DFT results

ωB97M-V//ωB97X-D3(BJ) gives the gas-phase dissociation MoCp2(OMe) → MoCp(OMe) + Cp (remark: not checked against measurements) a bond dissociation energy at 0 K of 3.23 eV.

transition-state theory on rev-vdW-DF2 on r2SCAN+rVV10 geometries gives one H2 molecule in compacted SiO2 glass (remark: not checked against measurements; the glass is a bond-switching model; uncertain by an order of magnitude or more; a real film may be far more permeable) a log10 of the permeability in mol/(m s Pa) (dilute gas, 25 °C, median over 5 cells) of -28.1, a log10 of the permeability in mol/(m s Pa) (dilute gas, 200 °C, median over 5 cells) of -22.5, a log10 of the permeability in mol/(m s Pa) (dilute gas, 400 °C, median over 5 cells) of -19.7 and a log10 of the permeability in mol/(m s Pa) (dilute gas, 900 °C, median over 5 cells) of -16.8.

r2SCAN+rVV10//rev-vdW-DF2 predicts that the reaction NbI5(g) + 17/3 SiH4(g) → NbSi2(s) + 2/3 SiHI3(g) + 3 SiH3I(g) + 13/2 H2(g) (remark: this method missed its lab check, putting depositions too far uphill) has an electronic reaction energy of -2.00 eV, a reaction free energy with each gas at 1 bar (200 °C) of -4.06 eV, a reaction free energy with each gas at 1 bar (300 °C) of -4.45 eV and a reaction free energy with each gas at 1 bar (400 °C) of -4.85 eV.

r2SCAN meta-GGA gives one added water molecule (whole or as two hydroxyls) in amorphous Ga-Zn oxide (Ga:Zn = 2:1) (at a site beside a void where it rests at charge 0 as two hydroxyls, with O bonded to Zn at 1.98 Å, Zn at 2.31 Å, and O bonded to Ga at 1.91 Å, Zn at 1.98 Å) (remark: a learned potential made the glass; not checked against measurements, and a related check on crystals missed; one site in one model; includes a lasting rearrangement of the glass) an energy as two hydroxyls less that as the whole molecule of 0.00 eV.

optB88-vdW//r2SCAN+rVV10 gives the reaction N-H* + MoO2Br2 → N-MoO2Br* + HBr on non-crystalline Si3N4 with 4.3 surface NH2 and 4.3 surface NH per square nanometer (1.16 nm² surface unit cell) (remark: r2SCAN+rVV10 missed its lab check on barriers; its edge-sharing tetrahedra may be unusually reactive; one patch of a glass that a learned potential made; the slab has a lower form) an activation barrier (from the adsorbed state) of 0.54 eV and a transition-state energy (relative to the separated reactants) of -0.99 eV.

optB88-vdW//r2SCAN+rVV10 gives Mo(C6H6)2 adsorbed on a full inhibitor layer of bis(dimethylamino)dimethylsilane (bound by SiMe2(NMe2)2 → SiC4H12N* + C2H6N*; 1.3 per nm²), less one molecule per cell, on clean W(110) surface (1.48 nm² surface unit cell) (remark: not checked against measurements; a structure isn't fully relaxed) a molecular adsorption energy (negative if bound) of -3.27 eV.

collision-limit rate theory on ωB97M-V//ωB97X-D3(BJ) predicts that the bimolecular gas-phase exchange TaCl5 + BH3 → TaHCl4 + BH2Cl (remark: not checked against measurements; no saddle was found, and the real rate may be far lower) has a log10 of an upper bound on the rate constant in cm³ molecule⁻¹ s⁻¹ (100 °C, high-pressure limit) of -10.4, a log10 of an upper bound on the rate constant in cm³ molecule⁻¹ s⁻¹ (200 °C, high-pressure limit) of -9.9, a log10 of an upper bound on the rate constant in cm³ molecule⁻¹ s⁻¹ (300 °C, high-pressure limit) of -9.6 and a log10 of an upper bound on the rate constant in cm³ molecule⁻¹ s⁻¹ (400 °C, high-pressure limit) of -9.4.

rev-vdW-DF2 gives CHCHC(O)CHCHC/Mo(110) a net Bader charge on the adsorbate of -2.54 e, a work function change on adsorption (one adsorbate per 1.12 nm²) of -0.42 eV and a highest harmonic wavenumber of the adsorbate of 3061 cm-1.

rev-vdW-DF2 predicts that 2% biaxially tensile-strained free-standing ML 2H-WSe2 containing one Ta_W defect has a most stable charge with Fermi level in mid gap of -1 e.

ωB97M-V without VV10//ωB97X-D3(BJ) predicts that gaseous MnOCl2 (name: dichlorooxomanganese) (remark: not checked against measurements) has a mean static electronic polarizability of 9.49 Å³.

r2SCAN with HSE06 band edges predicts that Cl at an interstitial site (Cl(i)) in monoclinic ZrO2 (P21/c) (best-case growth conditions for incorporation, μ_Cl = -1.2 eV with the elemental standard state as zero) (remark: a lower state may be missing; not checked against measurements) has a formation energy with Fermi level at valence band top (charge +2) of 2.33 eV, a formation energy with Fermi level at valence band top (charge +1) of 3.62 eV, a formation energy with Fermi level at valence band top (charge 0) of 5.41 eV, a formation energy with Fermi level at valence band top (charge -1) of 7.29 eV and a formation energy with Fermi level in mid gap of 4.69 eV.

HSE06 on r2SCAN geometries gives an In atom (with a share of the trapped electrons; neighbours O at 2.12, 2.14, 2.23 and 2.33 Å; nearest metal Zn at 2.57 Å; 2.33 Å from the defect) at interstitial H (charge -1; as a hydroxyl; nearest metals In at 2.3 Å, Zn at 2.4 Å, In at 2.6 Å, In at 2.7 Å and In at 3.4 Å) in amorphous phase of In-Ga-Zn-O with 4:1:1 cation stoichiometry (remark: such values missed their lab check, which had only other elements; a learned potential made the glass; it may ionize in a larger cell; metals trap two of the electrons, and in HSE06 such forms are almost never as stable as charge +1; includes a lasting rearrangement of the glass) a quadrupole coupling C_Q of ¹¹⁵In of -233 MHz and a field-gradient asymmetry η of 0.74.